Computed values

[PET-MAD-S 1.6 (machine-learned potential)] MgScB4 (Pmma), 2 + 2 superlattice: shear modulus (Hill average) = 135.5 GPa, Young's modulus (Hill average) = 309.2 GPa, Poisson's ratio (Hill average) = 0.141, longitudinal speed of sound in a polycrystal = 10.06 km/s, transverse speed of sound in a polycrystal = 6.506 km/s, elastic Debye temperature = 995.8 K
[DFT (LDA)] PdPtS2 (I4122): shear modulus (Hill average) = 27.78 GPa, Young's modulus (Hill average) = 78.16 GPa, highest zone-centre vibration of the computed cell = 461.8 cm⁻¹, energy of mixing from PtS and PdS in the P42/mmc structure = -0.397 meV/atom, Poisson's ratio (Hill average) = 0.407
[MACE-MPA-0 (machine-learned potential)] CaLi4P2 (R-3m): shear modulus (Hill average) = 36.53 GPa, Young's modulus (Hill average) = 86.97 GPa, elastic constant C11 = 109.9 GPa, elastic constant C12 = 27.39 GPa, elastic constant C13 = 15.21 GPa, elastic constant C33 = 89.98 GPa
[PET-OMAD-S (machine-learned potential)] Al4SnSb2Te (I-42m): shear modulus (Hill average) = 25.94 GPa, Young's modulus (Hill average) = 65.59 GPa, elastic constant C11 = 70.01 GPa, elastic constant C12 = 35.51 GPa, elastic constant C13 = 34.21 GPa, elastic constant C33 = 69.35 GPa
[PET-OMat-S (machine-learned potential)] WNbFe (Imma): shear modulus (Hill average) = 49.03 GPa, Young's modulus (Hill average) = 136.3 GPa, Poisson's ratio (Hill average) = 0.390, longitudinal speed of sound in a polycrystal = 4.739 km/s, transverse speed of sound in a polycrystal = 2.013 km/s, elastic Debye temperature = 273.4 K
[DFT (LDA)] In2S2Se (R-3m): shear modulus (Hill average) = 25.63 GPa, Young's modulus (Hill average) = 64.79 GPa, elastic constant C11 = 124.2 GPa, elastic constant C12 = 45.11 GPa, elastic constant C13 = 24.04 GPa, elastic constant C33 = 42.83 GPa
[MACE-MPA-0 (machine-learned potential)] Y3PdLiAg (I4/mmm): shear modulus (Hill average) = 25.84 GPa, Young's modulus (Hill average) = 66.94 GPa, highest zone-centre vibration of the computed cell = 281.4 cm⁻¹, energy of mixing from Y3PdAg2 and Y3PdLi2 in the P4/mmm structure = -8.300 meV/atom, Poisson's ratio (Hill average) = 0.295, longitudinal speed of sound in a polycrystal = 3.941 km/s
[DFT-PBEsol] Rb3WO3F3 (R3): shear modulus (Hill average) = 12.78 GPa, Young's modulus (Hill average) = 33.89 GPa, elastic constant C11 = 55.31 GPa, elastic constant C12 = 30.20 GPa, elastic constant C13 = 24.79 GPa
[PET-OMAD-S (machine-learned potential)] ZrAg2In (P4mm): shear modulus (Hill average) = 30.44 GPa, Young's modulus (Hill average) = 82.96 GPa, elastic constant C11 = 121.5 GPa, elastic constant C12 = 84.11 GPa, elastic constant C13 = 94.95 GPa, elastic constant C33 = 117.3 GPa
[GFN1-xTB (tight binding)] Pb3SnTe4 (R-3m): shear modulus (Hill average) = 52.49 GPa, Young's modulus (Hill average) = 134.0 GPa, elastic constant C11 = 172.5 GPa, elastic constant C12 = 36.40 GPa, elastic constant C13 = 89.37 GPa, elastic constant C33 = 123.5 GPa
[SevenNet-0 (machine-learned potential)] ZnHfO3 (R-3): shear modulus (Hill average) = 32.78 GPa, Young's modulus (Hill average) = 91.87 GPa, elastic constant C11 = 264.8 GPa, elastic constant C12 = 149.3 GPa, elastic constant C13 = 100.4 GPa, elastic constant C33 = 200.2 GPa
[MACE-MPA-0 (machine-learned potential)] ScZrCdZn (P4mm): shear modulus (Hill average) = 30.81 GPa, Young's modulus (Hill average) = 81.01 GPa, elastic constant C11 = 93.01 GPa, elastic constant C12 = 56.03 GPa, elastic constant C13 = 69.03 GPa, elastic constant C33 = 81.07 GPa